First-principles data

r2SCAN+rVV10 with HSE06 band edges run on Al4Sb3As [P-43m], Ba(Al) center, ordered phase of the alloy (remark: spin-orbit coupling matters here, and is left out; this method missed its lab check) finished: charge-state transition level (−/0) referenced to the VBM = 0.67 eV, charge-state transition level (−/0) under the CBM = 0.76 eV
rev-vdW-DF2 run on N2H4* → NH2NH* + H* on acac-precovered Ir(111) (3.1 acac/nm²), 1.61 nm² cell, acac: acetylacetonate (remark: this method missed its lab check on clean surfaces' barriers; the layer has a lower arrangement that the search missed; the barrier may be too high, as the path starts above the reactants' lowest state; the search may have missed a lower arrangement of the layer; the clean surface's cell may differ in width) finished: ΔE_TS relative to the clean surface (gas-phase reference for both) = 0.37 eV
DFT-r2SCAN run on PtAl2 [Fm-3m], N(i) center, most stable site, N next to 4 Al, host Pt displaced off the lattice sites finished: d_min(N-Al) = 1.97 Å, N–vacancy distance (vacancy on the nearest ideal Pt site) = 1.03 Å
r2SCAN ΔSCF run on amorphous 2:3:1 indium-gallium-zinc oxide, Ga atom (with a share of the trapped electrons; neighbours O at 1.91, 1.92 and 2.09 Å; nearest metal In at 2.82 Å; 2.26 Å from the defect) at an O vacancy holding one H (charge -1; as H on metal; the missing O was bonded to 1 In, 1 Ga and 1 Zn; nearest metals In at 1.8 Å, Zn at 2.1 Å, Ga at 2.3 Å, In at 3.2 Å and In at 3.3 Å) (remark: not checked against measurements; a learned potential made the glass; it may ionize in a larger cell; metals trap two of the electrons, and in HSE06 such forms are almost never as stable as charge +1; includes a lasting rearrangement of the glass; without the cell's charged background, about 0.2 eV higher per unit of positive charge) finished: ΔE_B(Ga 2p) with respect to the pristine-film Ga average = -0.46 eV
r2SCAN+rVV10 run on otherwise clean GaN(10-10), band of the antisymmetric Ga-N stretch of NH bonded to three Ga (mixed with the skeletal bend at NH bonded to three Ga; one mode per cell) at the reacting site before the step H* + H* → H2(g) (at two bonded surface atoms (Ga-H and N-H)), 1.3 nm² supercell (remark: less sure, as it couples to atoms that were held) finished: share of the assigned vibration in the band = 78 %
RPBE run on C diffusion along the (11-23)[1-100] symmetric tilt grain boundary in hcp Ru (remark: the same calculation in r2SCAN missed its lab check) finished: activation energy for diffusion along [1-100] (including any defect formation energy) = 0.40 eV, activation energy for diffusion along [11-2-2] (including any defect formation energy) = 0.92 eV, activation energy in the easiest direction minus the bulk value = -1.00 eV, difference between grain-boundary and bulk activation energies plus segregation energy (lowest-barrier direction) = -2.06 eV
optB88-vdW//rev-vdW-DF2 run on adsorbed N(CH3)2 layer on ZrAl3(110) (D0₂₃ structure, Al-terminated), 1.47 nm² surface supercell (remark: not checked against measurements) finished: average formation energy per adsorbate at a coverage of 4.8 nm⁻², relative to gas-phase CH4, NH3 and H2 = 0.79 eV, average formation energy per adsorbate at a coverage of 5.4 nm⁻², relative to gas-phase CH4, NH3 and H2 = 0.98 eV, average formation energy per adsorbate at a coverage of 6.1 nm⁻², relative to gas-phase CH4, NH3 and H2 = 1.27 eV
DFT-r2SCAN run on ZnO:Sc (P6₃mc) with [Sc] = 5.9×10²⁰ cm⁻³ (1.39% of Zn sites), non-SOC calculation, ordered array of neutral impurities, host at its undoped r2SCAN lattice constants (remark: the same calculation in HSE06 missed its lab check) finished: Fermi energy measured from the top of the valence band = 2.115 eV, increase in the optical absorption threshold energy = 0.971 eV, optical effective mass of electrons m*_opt = 0.398 mₑ, unscreened Drude plasma energy = 1.43 eV
DFT-r2SCAN run on CoSi [P2_13], free-standing 0.62 nm thick (110) film, 12-layer slab, both surfaces Si-terminated, cut 0.58 Å above the underlying Co/Si layer, 3.7 Cl atoms/nm² ordered on the upper surface only, T = 300 K, transport along [001], atomic-sphere projection (remark: magnetic here, unlike the bulk, perhaps spuriously; functionals differ widely on its moments; very sensitive to the Fermi level) finished: G_ads/G_total (ballistic, adsorbed Cl) = 1.0 %, relative contribution of atomic layer 1 from the top (silicon) to the ballistic conductance = 1.0 %, layer-resolved ballistic conductance fraction (layer 2 from the top, mixed Co–Si plane) = 12.6 %, relative contribution of atomic layer 3 from the top (cobalt) to the ballistic conductance = 26.5 %, relative contribution of atomic layer 4 from the top (cobalt) to the ballistic conductance = 13.2 %, layer-resolved ballistic conductance fraction (layer 5 from the top, mixed Co–Si plane) = 9.4 %
DFT-HSE06 run on zinc-blende SiC, W(Si) center, net spin moment: 0 μB for charge +2, 1 μB for charge +1 (remark: from an extrapolated curve; such barriers missed their lab check, and real ones can be far lower) finished: classical electron-capture energy barrier from the crossing of the configuration-coordinate curves, initial charge +2 = 0.51 eV
PBEsol ΔSCF on HSE06 geometries run on Si(001)–SiO2 interface model 2, Si atom (bonded to 4 O at 1.62 to 1.65 Å; 3.9 Å from the defect's centre; 2.3 Å into the amorphous SiO2 from the other interface) at interstitial H (charge +1; 5.4 Å into the amorphous SiO2 from the interface) in a stack (remark: atoms' shifts narrowly missed their lab check; one small model of the interface; the frozen core made Si's shifts 12% too large in test molecules) finished: Si 2p core-level shift relative to the same atom in the defect-free structure = 0.59 eV, Si 2p binding-energy shift excluding final-state screening, vs. the same atom with no defect = 0.61 eV, final-state term of ΔE_B(Si 2p) relative to the same atom in the defect-free model = -0.02 eV
r2SCAN with HSE06 band edges run on InAlP2 [P-4m2], Mg(i) center, μ_i = μ_i(pure element) for every species (remark: a lower state may be missing; not checked against measurements) finished: defect formation enthalpy with the Fermi energy at midgap = 1.01 eV, ground-state defect charge for E_F − E_V = E_g/2 = 2 e